Crystal; Space group; System; Theory; Remark; Result
Hf₃Ti₂N₅(110) slab; I4/mmm; 8.8 Å thick layer; GGA-PBEsol; doubtful; density of states within about 0.2 eV of the Fermi level 0.454 states/eV per atom
Si₆Ge₅Sn; Pm; neutral Li interstitial, 24-atom supercell, elemental reference states; DFT-LDA; doubtful: it includes the strain energy of another functional's geometry; formation energy -0.09 eV
Ba3CaRu2O9; P63/mmc; -; r2SCAN meta-GGA; not the ground state; largest spin moment on one atom 1.308 μB
Y₈BTe₄Se₃; R3̄m; substitutional I on the Te site (site 1 of 2), 1/8 substitution; vdW-DF3-opt2; doubtful: it includes the strain energy of another functional's geometry; substitution energy 0.19 eV
KBiTe₂(112̄0) slab; R3̄m; 9.0 Å thick layer; HSE12; doubtful: it includes the strain energy of another functional's geometry; surface energy 0.23 J/m²
Ba₂ScSnO₆; Fm3̄m; neutral H interstitial, 30-atom supercell; r2SCAN+SOC; -; density of states within about 0.4 eV of the Fermi level 0.594 states/eV per atom
Li₆Sn₂SiF₁₈; P3; -; SevenNet-l3i5+D3(BJ) (machine-learned potential); -; energy of mixing from Li2SnF6 and Li2SiF6 in the P321 structure 6.956 meV/atom
K3Na2I5; Immm; Te substituting for I (next to 4 K and 2 Na), 1 in 15; evGW@r2SCAN; -; theoretical gap between filled and empty levels 3.437 eV
IrB3; P-6m2; neutral B vacancy (6-fold site), 72-atom cell, Ir-rich; GAM; doubtful; formation energy 1.35 eV
CoNi₂(001) slab; I4₁/amd; 15.5 Å thick layer; r2SCAN meta-GGA; -; "density of states within about 0.2 eV of the Fermi level 0.906 states/eV per atom; spin polarisation near the Fermi level -74.23 %; largest spin moment on one atom 2.154 μB"
Ti₂O₃; -; slab model of the (112̄0) surface, approximately 8 Å thick; DFT-LDA; -; theoretical band gap 0.00 eV
Pb₂Sn₃HgTe₆; P1̄; -; r2SCAN+rVV10; -; density of states within about 0.4 eV of the Fermi level 0.302 states/eV per atom
NiFe₂Se₄; C2/m; -; PET-OMat-S (machine-learned potential); -; formation energy -0.25 eV per atom
Ta₆Ru₇; R3̄m; neutral Ru vacancy defect (6-fold site), 52-atom cell, Ta-rich growth conditions; r2SCAN+SOC; doubtful: it includes the strain energy of another functional's geometry; formation energy 1.59 eV
SrIr5Zn7; C2; neutral Zn vacancy (next to 4 Ir, 1 Sr and 5 Zn), 26-atom cell, from the pure elements; r2SCAN+SOC; doubtful: it includes the strain energy of another functional's geometry; formation energy 1.12 eV
Na₂PtTe₂; Cmc2₁; -; r2SCAN+SOC; doubtful: it includes the strain energy of another functional's geometry; formation energy -0.80 eV per atom